DFT (r2SCAN) predicts that SrAgAlGe2 (space group I-4m2) has an electrons per atom (filled shells, Ag 4d) of 9.8, a band centre from the Fermi level (filled shells, Ag 4d) of -5.69 eV, an electrons per atom (filled shells, Al 3p) of 2.1, a band centre from the Fermi level (filled shells, Al 3p) of -4.68 eV, an electrons per atom (filled shells, Ge 4s) of 1.4 and a band centre from the Fermi level (filled shells, Ge 4s) of -9.24 eV.

DFT (r2SCAN) predicts that FeInNb6 (space group Pm-3) has an electrons per atom (filled shells, Nb 4d) of 4.3, a band centre from the Fermi level (filled shells, Nb 4d) of -1.94 eV, an electrons per atom (filled shells, Fe 3d) of 6.6, a band centre from the Fermi level (filled shells, Fe 3d) of -2.64 eV, an electrons per atom (filled shells, In 5s) of 1.0 and a band centre from the Fermi level (filled shells, In 5s) of -6.76 eV.

DFT (r2SCAN) predicts that Y2ScZrO (space group P4/mmm) has an electrons per atom (filled shells, Y 4d) of 2.1, a band centre from the Fermi level (filled shells, Y 4d) of -1.35 eV, an electrons per atom (filled shells, Sc 3d) of 1.6, a band centre from the Fermi level (filled shells, Sc 3d) of -1.76 eV, an electrons per atom (filled shells, Zr 4d) of 3.0 and a band centre from the Fermi level (filled shells, Zr 4d) of -1.03 eV.

DFT (r2SCAN) gives La2NiRh4Sb3 (space group P-4m2) an electrons per atom (filled shells, La 5d) of 2.2, a band centre from the Fermi level (filled shells, La 5d) of -2.48 eV, an electrons per atom (filled shells, La 4f) of 0.2, a band centre from the Fermi level (filled shells, La 4f) of -1.85 eV, an electrons per atom (filled shells, Ni 3d) of 8.8 and a band centre from the Fermi level (filled shells, Ni 3d) of -1.69 eV.

DFT (r2SCAN) gives La2O6RhY (space group P21/c) an electrons per atom (filled shells, Rh 4d) of 7.3, a band centre from the valence band top (filled shells, Rh 4d) of -2.17 eV, an electrons per atom (filled shells, O 2p) of 4.8 and a band centre from the valence band top (filled shells, O 2p) of -3.36 eV.

r²SCAN+rVV10 gives CdHgTe2 (space group Cm) an electrons per atom (filled shells, Te 5p) of 5.0 and a band centre from the valence band top (filled shells, Te 5p) of -2.23 eV.

DFT (r2SCAN) predicts that In2Ir3Zr2 (space group R-3m) has an electrons per atom (filled shells, Zr 4d) of 2.9, a band centre from the Fermi level (filled shells, Zr 4d) of -3.26 eV, an electrons per atom (filled shells, Ir 5d) of 8.0, a band centre from the Fermi level (filled shells, Ir 5d) of -3.11 eV, an electrons per atom (filled shells, In 5s) of 1.1 and a band centre from the Fermi level (filled shells, In 5s) of -6.55 eV.

DFT (r2SCAN) predicts that Au7BaGe2 (space group Cmmm) has an electrons per atom (filled shells, Ba 5p) of 6.0, a band centre from the Fermi level (filled shells, Ba 5p) of -13.65 eV, an electrons per atom (filled shells, Au 5d) of 9.7, a band centre from the Fermi level (filled shells, Au 5d) of -4.38 eV, an electrons per atom (filled shells, Ge 4s) of 1.6 and a band centre from the Fermi level (filled shells, Ge 4s) of -9.08 eV.

DFT (r2SCAN) predicts that As2Ca3Ni6Sb4 (space group Immm) has an electrons per atom (filled shells, Ni 3d) of 9.0, a band centre from the Fermi level (filled shells, Ni 3d) of -1.97 eV, an electrons per atom (filled shells, Sb 5s) of 1.7, a band centre from the Fermi level (filled shells, Sb 5s) of -10.23 eV, an electrons per atom (filled shells, Sb 5p) of 3.9 and a band centre from the Fermi level (filled shells, Sb 5p) of -3.81 eV.

r²SCAN+rVV10 predicts that GePb5Se6 (space group C2/m) has an electrons per atom (filled shells, Pb 6s) of 1.9, a band centre from the valence band top (filled shells, Pb 6s) of -7.69 eV, an electrons per atom (filled shells, Pb 6p) of 1.6, an electrons per atom (filled shells, Ge 4s) of 1.9, a band centre from the valence band top (filled shells, Ge 4s) of -7.10 eV and an electrons per atom (filled shells, Ge 4p) of 1.8.

r²SCAN+rVV10 gives Br6In2PbTl2 (space group C2/m) an electrons per atom (filled shells, Tl 6s) of 1.9, a band centre from the valence band top (filled shells, Tl 6s) of -4.37 eV, an electrons per atom (filled shells, Tl 6p) of 0.8, an electrons per atom (filled shells, Pb 6s) of 2.0, a band centre from the valence band top (filled shells, Pb 6s) of -7.24 eV and an electrons per atom (filled shells, Pb 6p) of 1.4.

DFT (r2SCAN) predicts that La2NiNpS5 (space group Cmc21) has an electrons per atom (filled shells, Np 5f) of 4.1, a band centre from the Fermi level (filled shells, Np 5f) of -0.83 eV, an electrons per atom (filled shells, S 3p) of 4.6 and a band centre from the Fermi level (filled shells, S 3p) of -3.73 eV.